PtAg15 in P-6m2, no. 187 by optB88-vdW (remark: doubtful: it includes the strain energy of another functional's geometry) → formation energy per atom 0.02 eV atom⁻¹